When the HCOOH/Si0.5Ge0.5(100) adsorption system, clean p(2×2) substrate with buckled dimers (adsorbed as the whole molecule, 0.82 per square nanometre) is calculated with rev-vdW-DF2//r2SCAN+rVV10 (remark: the same calculation in r2SCAN+rVV10 missed its lab check; one random arrangement of the alloy), the adsorbate binding energy Eb (more negative = stronger binding) is -0.98 eV.

When SiMe3Cl adsorbed on Ge(111), with one H on each top Ge atom (coverage 0.80 per nm², intact) is calculated with ωB97M-V//r2SCAN+rVV10 (remark: not checked against measurements), the adsorbate binding energy Eb (more negative = stronger binding) is -0.35 eV.

We ran r2SCAN+rVV10 on ZnEt2 adsorbed on bare tetragonal SrTiO3(001), TiO2-ended (adsorbed as the whole molecule, 0.83 per square nanometre) (remark: not checked against measurements; the real surface's reconstruction is left out; at best metastable, as a reacted form is lower in r2SCAN+rVV10) and found that its adsorbate binding energy Eb (more negative = stronger binding) is -1.64 eV.

We ran RPBE-D3//r2SCAN+rVV10 on CoCp(CO)2 adsorbed on bare hexagonal La2O3(0001) (adsorbed as the whole molecule, 0.83 per square nanometre) (remark: not checked against measurements) and found that its adsorbate binding energy Eb (more negative = stronger binding) is -0.46 eV.

When Ru(Me-amd)2(CO)2 adsorbed on Ru(0001) precovered with 10.1 H per nm² (1.59 nm² cell, Me-amd: N,N'-dimethylacetamidinate) is calculated with RPBE//rev-vdW-DF2 (remark: the same calculation in rev-vdW-DF2 missed its lab check on clean surfaces; the search may have missed a lower arrangement of the layer), the adsorption energy ΔE_ads (exothermic negative) is 0.45 eV and the change in adsorption energy relative to the clean surface (positive = weaker binding) is 1.24 eV.

When SiH2Cl2 on CoSi2(111), Si-terminated, precovered with acac (3.4 nm⁻²) (1.49 nm² cell, acac: acetylacetonate) is calculated with rev-vdW-DF2 (remark: this method missed its lab check on clean surfaces; the surface itself rearranges; the layer rearranges into a lower form than its reference; an adsorbed state may be short-lived; the layer has a lower arrangement that the search missed), the adsorption energy ΔE_ads (exothermic negative) is -0.24 eV.

We ran rev-vdW-DF2 on SiCl4 adsorbed on Ru/Si-terminated CsCl-type RuSi(110) precovered with 16.5 Ru per nm² (A = 0.97 nm²) (remark: this method missed its lab check on clean surfaces; the program warned about an electronic state) and found that its adsorption energy ΔE_ads (exothermic negative) is -0.69 eV.

We ran ωB97M-V//r2SCAN+rVV10 on Si2H6 adsorbed on bare InP(110) (coverage 0.68 per nm², intact) (remark: the same calculation in r2SCAN+rVV10 missed its lab check) and found that its adsorbate binding energy Eb (more negative = stronger binding) is -0.69 eV.

When EtOH adsorbed on fluorinated bixbyite In2O3(111), with 10.1 F per nm² (adsorbed as the whole molecule, 0.56 per square nanometre) is calculated with r2SCAN+rVV10 (remark: not checked against measurements; one of several forms of this termination; a bond of the surface opens), the adsorbate binding energy Eb (more negative = stronger binding) is -1.55 eV.

We ran r2SCAN+rVV10//rev-vdW-DF2 on Al(CH3CH(CH2)CH3)F2 on the Al/Ru-terminated RuAl(110) surface (remark: the same calculation in rev-vdW-DF2 missed its lab check; the slab's lower magnetic state isn't used) and found that its adsorption energy ΔE_ads (exothermic negative) is -2.21 eV and its formation energy w.r.t. Al(s) + CH4(g) + HF(g) + H2(g) is -2.05 eV.

We ran optB88-vdW//rev-vdW-DF2 on MoO2Cl2 adsorbed on Mo(110) precovered with 7.1 CO per nm² (1.12 nm² cell) (remark: the same calculation in rev-vdW-DF2 missed its lab check on clean surfaces; it may split as it lands) and found that its adsorption energy ΔE_ads (exothermic negative) is -3.86 eV and its change in adsorption energy relative to the clean surface (positive = weaker binding) is 1.08 eV.

When TaCl5 on alpha-cristobalite SiO2(101) bearing 4.9 surface F per nm² (adsorbed as the whole molecule, 0.61 per square nanometre) is calculated with HSE06-D3//r2SCAN+rVV10 (remark: not checked against measurements), the adsorbate binding energy Eb (more negative = stronger binding) is -0.64 eV.

When CoCp(CO)2 adsorbed on bare wurtzite ZnO(10-10) (adsorbed as the whole molecule, 0.75 per square nanometre) is calculated with HSE06-D3//r2SCAN+rVV10 (remark: not checked against measurements), the adsorbate binding energy Eb (more negative = stronger binding) is -1.98 eV.

We ran optB88-vdW//rev-vdW-DF2 on Al(C2H5)2F adsorbed on Al-terminated Ni2Al3(10-11) (remark: the same calculation in rev-vdW-DF2 missed its lab check) and found that its adsorption energy ΔE_ads (exothermic negative) is -2.01 eV and its formation energy w.r.t. Al(s) + CH4(g) + HF(g) + H2(g) is -0.75 eV.

We ran optB88-vdW//rev-vdW-DF2 on RhF6 adsorbed on Si-terminated MnP-type RhSi(011) (axes b < a < c) precovered with 7.6 Cl per nm² (1.58 nm² cell) (remark: the same calculation in rev-vdW-DF2 missed its lab check on clean surfaces; the layer rearranges into a higher form than its reference, and a lower one may exist; an adsorbed state may be short-lived; it may split as it lands) and found that its adsorption energy ΔE_ads (exothermic negative) is -4.66 eV and its change in adsorption energy relative to the clean surface (positive = weaker binding) is 1.93 eV.

When adsorbed Al(CH3)2Cl on Al3Sc(111) (mixed Al/Sc termination, N(CH3)2 precoverage 4.3 nm⁻²) (A = 1.16 nm²) is calculated with RPBE//rev-vdW-DF2 (remark: the same calculation in rev-vdW-DF2 missed its lab check on clean surfaces; the surface itself rearranges; the layer rearranges into a higher form than its reference, and a lower one may exist; an adsorbed state may be short-lived), the adsorption energy ΔE_ads (exothermic negative) is 0.28 eV and the change in adsorption energy relative to the clean surface (positive = weaker binding) is 0.87 eV.

We ran rev-vdW-DF2 on SiH3CH3 adsorbed on Ni-terminated δ-Ni2Si(100) (axes b < a < c) precovered with 13.4 Si per nm² (1.05 nm² cell) (remark: this method missed its lab check on clean surfaces) and found that its adsorption energy ΔE_ads (exothermic negative) is -0.39 eV.

When Si2H6 adsorbate on the clean (110) face of rutile-structured TiO2 (adsorbed as the whole molecule, 0.87 per square nanometre) is calculated with rev-vdW-DF2//r2SCAN+rVV10 (remark: not checked against measurements; depends on the slab's thickness; at best metastable, as a reacted form is lower in r2SCAN+rVV10), the adsorbate binding energy Eb (more negative = stronger binding) is -0.59 eV.

When HI coadsorbed with acac on Rh(111) (acac preadsorbed at 1.9 nm⁻²) (1.57 nm² cell, acac: acetylacetonate) is calculated with rev-vdW-DF2 (remark: this method missed its lab check on clean surfaces), the adsorption energy ΔE_ads (exothermic negative) is -0.68 eV.

When CF4 on a fluorinated rutile SnO2(110) slab with 4.7 terminal and 4.7 bridging F per square nanometre (adsorbed as the whole molecule, 0.78 per square nanometre) is calculated with r2SCAN+rVV10 (remark: not checked against measurements; depends on the slab's thickness), the adsorbate binding energy Eb (more negative = stronger binding) is -0.25 eV.

We ran r2SCAN+rVV10//rev-vdW-DF2 on HI adsorbed on Al-terminated Al3Ta(110) precovered with 6.5 I per nm² (A = 1.4 nm²) (remark: the same calculation in rev-vdW-DF2 missed its lab check on clean surfaces; the layer has a lower arrangement that the search missed) and found that its adsorption energy ΔE_ads (exothermic negative) is -0.28 eV.

We ran rev-vdW-DF2 on MoF5 on the Si-terminated tetragonal MoSi2(112) surface at an initial Mo coverage of 19.4 atoms/nm² (A = 1.24 nm²) (remark: this method missed its lab check on clean surfaces; the surface itself rearranges; an adsorbed state may be short-lived; it may split as it lands) and found that its adsorption energy ΔE_ads (exothermic negative) is -6.05 eV and its change in adsorption energy relative to the clean surface (positive = weaker binding) is -3.30 eV.

We ran r2SCAN+rVV10//rev-vdW-DF2 on Si2H6* on Si-terminated C54-TiSi2(111) precovered by F* at 15.4 nm⁻² (A = 1.36 nm²) (remark: the same calculation in rev-vdW-DF2 missed its lab check on clean surfaces; the surface itself rearranges; the layer rearranges into a lower form than its reference; it may split as it lands; the layer has a lower arrangement that the search missed; may include a further rebuilding of the surface) and found that its adsorption energy ΔE_ads (exothermic negative) is -0.31 eV.

When CO adsorbed on bare IrO2(110) (coverage 0.83 per nm², intact) is calculated with vdW-DF2 (remark: the same calculation in r2SCAN+rVV10 missed its lab check; the thin slab distorts), the adsorbate binding energy Eb (more negative = stronger binding) is -1.94 eV.